| Crystal | System | Method | Remark | Result |
|---|---|---|---|---|
| gas-phase dissociative electron attachment e⁻ + SnCl4(NMe3) → SnCl3(NMe3)⁻ (as loosely held pieces) + Cl | - | ωB97M-V//ωB97X-D3(BJ) | not checked against measurements | thermochemical threshold at 0 K 0.04 eV |
| third transition state in the aqueous cleavage of the Si-N bond of Si(CH3)(NH2)2-NHSiH3 (a cluster model of SiCN) by water (helped by H3PO4) | 3 further explicit waters, etchant at 1 mol/L, associative path; at this point: H transfer | ωB97M-V/SMD//B3LYP-D4 | - | Wiberg bond order between the central Si and the leaving N 0.62; IAO net charge q(Si) of the central atom 1.68 e; IAO-derived partial atomic charge on the N being displaced -1.03 e |
| amorphous In-Ga-Zn oxide (In:Ga:Zn = 4:2:3) | O atom (bonded to 3 In and 1 Zn; 3.94 Å from the defect) at interstitial H (charge -1; as a hydroxyl; nearest metals In at 2.6 Å, In at 2.7 Å, In at 3.0 Å, Zn at 3.0 Å and In at 3.2 Å) | r²SCAN | such values missed their lab check; a learned potential made the glass; metals trap two of the electrons, and in HSE06 such forms are almost never as stable as charge +1 | ¹⁷O quadrupole coupling C_Q (eQV_zz/h) -3.40 MHz; asymmetry parameter η of the electric field gradient tensor 0.19 |
| H3O⁺-mediated Si–O bond hydrolysis in SiF3–OSi(OH)F2 (SiO2 cluster model) in aqueous solution | extra explicit waters: 3, etchant: 1 M, mechanism: associative, path: alternative to the lowest found | PBE0-D3(BJ)/SMD//B3LYP-D4 | this method missed its lab check; probably too high, as the hydronium must stay beside the bond | Gibbs free energy of activation ΔG‡ at 25 °C for the greatest climb from the reactants or any previously reached minimum 71.9 kJ mol⁻¹ |